{"formula": "(0001)-oriented wurtzite-phase ZnO, surface-hydroxylated to 5.6 bridging OH groups/nm²", "case": "surface O atom (bonded to H and 2 Zn; accepting an H bond from O; 0.2 Å above the adsorbate-free surface's top heavy atom) beside reacted H2S (split into SH (on Zn) and H (on O)), surface coverage 0.92 nm⁻²", "xc": "r2SCAN ΔSCF on r2SCAN+rVV10 geometries", "remark": "its lab check passed, but had no case like this; the slab has an unscreened polarization field; the slab's own field lowers the top's lines by roughly 0.2 eV against the substrate's; other products may be lower", "O 1s XPS peak position on a binding-energy scale zeroed at the adsorbate-free surface's vacuum level and calibrated with one measured line [eV]": 534.77, "O 1s binding energy shift relative to the substrate peak [eV]": 1.50, "initial-state contribution to the O 1s core-level shift relative to the substrate peak [eV]": 0.42}
{"formula": "Sn on In's site beside a vacancy of Se in free-standing monolayer InSe", "xc": "r2SCAN+rVV10", "remark": "such values missed their lab check", "double donor level (2+/1+) above Ev [eV]": -0.85, "double donor level (2+/1+) below Ec [eV]": 2.93, "vacuum-referenced (+2/+1) charge transition level [eV]": -7.12, "donor level (1+/0) above Ev [eV]": 0.92, "donor level (1+/0) below Ec [eV]": 1.15, "vacuum-referenced (+1/0) charge transition level [eV]": -5.35}
{"formula": "O-deficient, Dy-doped monoclinic ZrO2 (P21/c), 6.25% of cation sites holding Dy and 1.56% of O sites empty for charge neutrality", "case": "unstressed, disorder represented by a single Zr30Dy2O63 quasirandom cell", "xc": "r²SCAN", "remark": "not checked against measurements", "tr(ε∞)/3": 4.76}
{"formula": "β-Si3N4", "case": "interstitial boron atom, net charge +1 e", "xc": "GGA-PBEsol", "remark": "its small supercell probably lowers the symmetry", "minimum principal value of the onsite force-constant tensor Φii of the boron atom [eV/Å²]": 7.4, "intermediate principal value of the onsite force-constant tensor Φii of the boron atom [eV/Å²]": 22.9, "on-site IFC of B (stiffest axis) [eV/Å²]": 39.7}
{"formula": "bixbyite In2O3", "case": "yttrium substituting for indium, ground-state structure at each charge state q", "xc": "HSE", "remark": "the supercell may bias an open shell's anisotropy; not checked against measurements", "defect level E(+1/0) − Ev, hydrostatic strain with ΔV/V₀ = -1.5% [eV]": 0.136, "defect level E(+1/0) − Ev, hydrostatic strain with ΔV/V₀ = +1.5% [eV]": 0.181, "charge transition level ε(+1/0) relative to the VBM at -2% biaxial strain in the (001) plane, most favorable defect orientation [eV]": 0.215, "charge transition level ε(+1/0) relative to the VBM at +2% biaxial strain in the (001) plane, most favorable defect orientation [eV]": 0.222, "CTL (+1/0) from the valence band edge at -1% strain, [110] uniaxial loading, most favourable orientation [eV]": 0.188, "CTL (+1/0) from the valence band edge at +1% strain, [110] uniaxial loading, most favourable orientation [eV]": 0.161}
{"formula": "substitutional O at the Ir site 3.5 Å below the Si-terminated IrSi(011) surface", "case": "lattice parameters b < a < c, O moves off the lattice site on relaxation", "xc": "rev-vdW-DF2", "height of the oxygen atom over the uppermost atoms of the pristine surface [Å]": -3.82, "Δr(O) relative to the lattice site [Å]": 1.16, "closest oxygen–silicon contact distance [Å]": 1.77, "closest oxygen–iridium contact distance [Å]": 2.16, "O Bader charge [e]": -1.49, "maximum host-atom displacement Δr_max [Å]": 0.24}
{"formula": "Se-site P in free-standing 2H-WSe2 single layer", "xc": "rev-vdW-DF2", "remark": "such values missed their lab check", "acceptor level (0/1-) above Ev [eV]": 0.39, "acceptor level (0/1-) below Ec [eV]": 1.21, "vacuum-referenced (0/-1) charge transition level [eV]": -4.93}
{"formula": "aluminum-doped 4H-SiC (P6_3mc) containing 3.0×10²¹ cm⁻³ of substitutional Al_Si (6.25% of that sublattice)", "case": "neutral dopant in a periodic supercell, hexagonal site with 4 C neighbors, undoped r2SCAN lattice parameters, 3m site symmetry, without SOC", "xc": "TASK on r2SCAN geometries", "remark": "not checked against measurements; another form is close in energy, and other methods may prefer it; the mass is rough, as the band is strongly mixed", "doped-to-undoped band velocity ratio at the Fermi surface, corrected for supercell band folding": 0.81}
{"formula": "an isolated pair of neutral Ar and Ni atoms", "case": "lowest electronic state found, relative to the separate atoms", "xc": "scalar-relativistic CCSD(T)", "remark": "not checked against measurements", "interaction energy at a separation of 0.5 Å [eV]": 968.4, "interaction energy at a separation of 0.6 Å [eV]": 528.5, "interaction energy at a separation of 0.7 Å [eV]": 288.0, "interaction energy at a separation of 0.8 Å [eV]": 165.3, "interaction energy at a separation of 0.9 Å [eV]": 100.1, "interaction energy at a separation of 1 Å [eV]": 63.23}
{"formula": "bare TiN(100) slab", "case": "reaction WF6 → WF5* + F*, A = 1.16 nm² per cell", "xc": "optB88-vdW//r2SCAN+rVV10", "remark": "r2SCAN+rVV10 missed its lab check on barriers; the path was followed in a higher electronic state", "ETS − EIS, with the adsorbed state as initial state (IS) [eV]": 0.54, "transition-state energy referenced to the reactants at infinite separation [eV]": -2.65}
{"formula": "polar orthorhombic (Pca21) ZrO2 with In on 6.25% of the cation sites and compensating vacancies on 1.56% of the O sites", "case": "stress-free, one quasi-random Zr30In2O63 cell, lowest unconstrained path found for polarization reversal in 32 formula units", "xc": "LDA", "remark": "not checked against measurements", "ferroelectric switching energy barrier [meV per formula unit]": 24.5}
{"formula": "amorphous SiO2 with 4.1 OH per nm²", "case": "bis(tert-butylimido)bis(dimethylamido)molybdenum adsorbed on a full inhibitor layer of butylphosphonic acid (bound by BuPO3H2 + OH* → PC4H10O3* + H2O; 3.4 per nm²), less one molecule per cell,, 1.45 nm² cell", "xc": "r2SCAN+rVV10", "remark": "one patch of a glass that a learned potential made; the slab has a lower form", "nearest-neighbor distance from the molecule's H to inhibitor O [Å]": 2.33, "h(Mo) of the precursor above the uppermost heavy atom of the unperturbed layer [Å]": -0.5, "total Bader charge of the adsorbed molecule [e]": 0.03}
{"formula": "adsorbate-free α-Al2O3(0001)", "case": "ordered monolayer of the sulfonic acid C10H5F17O3S (R-SO3H → RSO3* + H*, R = 1H,1H,2H,2H-perfluorodecyl, H* on a surface anion), Γ = 2.04 molecules nm⁻², 2/cell", "xc": "rev-vdW-DF2", "remark": "this kind of calculation missed its lab check; such tilts were far too large; a surface atom has sunk, which raises the work function, and another form may be as low", "average tail tilt angle from the surface normal [deg]": 59.5}
{"formula": "N2H4 adsorbed on the Mo(110) surface precovered with 6.2 × 10^14 Br atoms/cm²", "case": "in-plane cell area 1.12 nm²", "xc": "r2SCAN+rVV10//rev-vdW-DF2", "remark": "the same calculation in rev-vdW-DF2 missed its lab check on clean surfaces", "adsorption energy E_ads (negative = bound) [eV]": -1.63, "E_ads − E_ads(clean surface), positive if weaker [eV]": 0.25}
{"formula": "RhF3(ads) → RhF2(ads) + F(ads) on RhAl(110) with mixed Al/Rh termination", "xc": "harmonic transition-state theory on RPBE//rev-vdW-DF2", "decadic logarithm of the forward rate coefficient in s⁻¹ at 200 °C": 6.6, "decadic logarithm of the forward rate coefficient in s⁻¹ at 300 °C": 7.7, "decadic logarithm of the forward rate coefficient in s⁻¹ at 400 °C": 8.5, "log10 of the reverse rate constant in s⁻¹ at 300 °C, per site at unit coverages": -0.6}
{"formula": "near-interface V_O at the 4H-SiC(11-20)/SiO2 interface", "case": "site in the amorphous SiO2 film, 0.6 Å off interface 1, CN = 2 (Si)", "xc": "HISS", "remark": "one site in one model; the same calculation in HSE06 missed its lab check", "disproportionation energy U_eff for 2 D^q → D^(q+1) + D^(q−1), q = +1 [eV]": 0.01}
{"formula": "N vacancy close to the Si3N4/GaN interface for the two polar orientations of GaN", "case": "1.2 Å into the amorphous Si3N4 from interface 1, the Ga face, (0001), of GaN against Si3N4, total charge +2, reaction: H in the N vacancy → the vacancy + H on a nearby anion", "xc": "HISS", "remark": "one path at one site in one model; a higher saddle may be missing; more than one step, with one saddle converged; the products have a lower arrangement; not checked against measurements", "reverse barrier [eV]": 2.39}
{"formula": "gas-phase dissociation PdMe⁻ → Pd + CH3⁻", "xc": "ωB97M-V//ωB97X-D3(BJ)", "remark": "not checked against measurements", "energy of dissociation at 0 K [eV]": 2.52}
{"formula": "clean tungsten (110) surface", "case": "reaction Ru(EtCp)2 → C14H17Ru* + H* (by C-H scission; Ru(EtCp)2 = bis(ethylcyclopentadienyl)ruthenium) at a full inhibitor layer of aniline (bound by aniline → C6H6N* + ½ H2; 2.0 per nm²), less one molecule per cell,, A = 1.48 nm² per cell", "xc": "r2SCAN+rVV10", "Bader charge of the reacting W atom at the transition state [e]": 0.35, "Bader charge of the reacting C atom at the transition state [e]": -0.53, "Bader charge of the reacting H atom at the transition state [e]": -0.18}
{"formula": "substitutional Ta atom occupying the Nb site at the (11-20) wall between 180° domains in R3c LiNbO3", "case": "Y domain wall, defect in charge state 0 at fractional (0.5, 0.5, 0.5) of the non-polar rhombohedral parent cell, 82 Å² of wall area per defect", "xc": "r2SCAN on r2SCAN+rVV10 geometries", "remark": "not checked against measurements", "defect-to-DW binding energy (positive means attraction) [eV]": 0.046, "abs(E_domain 1 − E_domain 2) of the defect [eV]": 0.000}
{"formula": "beta-Ga2O3", "sg": "No. 12", "case": "technetium substituting for gallium, Ga site surrounded by 6 O atoms averaging 2.00 Å away, m_tot(q = +3) = 1 μB, m_tot(q = +2) = 2 μB, q = +3 not in its ground-state configuration", "xc": "DD-r2SCAN", "triple donor level (3+/2+) above Ev [eV]": 0.58, "triple donor level (3+/2+) below Ec [eV]": 4.96}
{"formula": "HfO2 (polar orthorhombic Pca2₁) doped with Ba on 3.12% of the cation sublattice and charge-balanced by vacancies on 1.56% of O sites", "case": "ε = -3% (biaxial), (111) film, Hf31BaO63 SQS supercell, uniform P reversal, oxygen moving across the cation planes via a Pbcm structure", "xc": "r²SCAN", "remark": "the same calculation in r2SCAN+rVV10 missed its lab check; real films switch at far lower fields", "theoretical intrinsic coercivity from the steepest slope of the polarization-reversal path, forward [MV/cm]": 17.6, "ideal coercive field from the steepest point of the switching energy profile, backward [MV/cm]": 20.6}
{"formula": "monoclinic HfO2", "sg": "P21/c", "case": "Nb on Hf's site next to interstitial N, charge +4, C1 symmetry, local vibrational mode: the 2nd highest of 2", "xc": "PBEsol at r2SCAN's lattice", "remark": "its lab check passed, but had no case like this; may lie within the host's longitudinal optical band", "harmonic frequency ω [cm⁻¹]": 848}
{"formula": "sinoite (Si2N2O)", "case": "interstitial boron atom, at the global minimum of its migration energy profile", "xc": "HSE", "remark": "not checked against measurements", "relaxation volume for q = -1, EF at the VBM [Å^3]": 11.2, "V_rel (q = -1, EF = CBM) [Å^3]": 1.9}
{"formula": "isolated system of one neutral beryllium atom and one neutral lead atom", "case": "vs. Ecm, classical scattering on the repulsive part of V(r), lowest state found", "xc": "scalar-relativistic ωB97M-V", "remark": "not checked against measurements", "diffusion cross section at 100 eV [Å²]": 2.76, "diffusion cross section at 300 eV [Å²]": 1.53, "diffusion cross section at 1000 eV [Å²]": 0.698, "diffusion cross section at 3000 eV [Å²]": 0.304}
{"formula": "gaseous Sn(NCO)4⁺", "case": "doublet, cation of: tetrakis(isocyanato)tin", "xc": "ωB97X-D3(BJ)", "q_Hirshfeld(Sn) [e]": 0.95, "least positive Hirshfeld charge on one isocyanato ligand [e]": -0.10, "most positive Hirshfeld charge on one isocyanato ligand [e]": 0.38, "Hirshfeld ρs(Sn)": 0.02, "lowest Hirshfeld spin population on one isocyanato ligand": 0.00, "highest Hirshfeld spin population on one isocyanato ligand": 0.96}
{"formula": "adsorbate-free Ir(111)", "case": "C atom (in CH3Cl2Si; bonded to 3 H and Si) of reacted SiMeCl3 (split into CH3Cl2Si (on Ir) and Cl (on Ir)), surface coverage 0.98 nm⁻²", "xc": "r2SCAN+rVV10", "remark": "other products may be lower", "C–H bond length [Å]": 1.09, "C–Si bond length [Å]": 1.86, "height h above the top non-H atom of the adsorbate-free slab [Å]": 3.5}
{"formula": "an isolated pair of neutral Fe and Sr atoms", "case": "lowest electronic state found", "xc": "scalar-relativistic r2SCAN", "energy of the highest occupied orbital at an internuclear distance of 2 Å [eV]": -2.62, "energy of the highest occupied orbital at an internuclear distance of 2.2 Å [eV]": -2.18, "energy of the highest occupied orbital at an internuclear distance of 2.4 Å [eV]": -3.12}
{"formula": "free-standing monolayer 1H-MoS2 with O in place of one S of the upper face", "case": "periodically repeated sheet, 81 atoms in the repeat unit", "xc": "HSE06+rVV10 on r2SCAN+rVV10 geometries", "highest filled level relative to the vacuum (upper face) [eV]": -6.46, "lowest empty level relative to the vacuum (upper face) [eV]": -4.34}
{"formula": "RuTi", "sg": "No. 221", "case": "Mo solute, element-rich limits at μi = μi(pure element) or where a vacancy formation energy reaches zero, other compounds neglected", "xc": "RPBE on r2SCAN geometries", "remark": "the same calculation in r2SCAN missed its lab check", "equilibrium activation energy for diffusion by the Ti vacancy mechanism, relative to its most stable site (Ru-rich limit) [eV]": 4.66, "equilibrium activation energy for diffusion by the Ti vacancy mechanism, relative to its most stable site (Ti-rich limit) [eV]": 8.59}
{"formula": "hexagonal wurtzite AlN(0001) slab between the Al-terminated (001) surfaces of two CoAl electrodes shorted together", "case": "8-cation-plane slab, CoAl in the CsCl structure epitaxially strained to the slab, atomically abrupt contacts, no domain walls", "xc": "r2SCAN+rVV10", "remark": "not checked against measurements", "lower principal epitaxial strain of the electrode on the film (tensile positive) [%]": -4.7, "maximum principal strain of the electrode matched to the film (tensile positive) [%]": -3.7}
{"formula": "the reaction AlH2I* → AlH2* + I* on Al-terminated Al3Ti(110)", "xc": "rev-vdW-DF2", "remark": "this method puts whole depositions too far uphill", "reaction energy for separately adsorbed reactants and products [eV]": 0.18}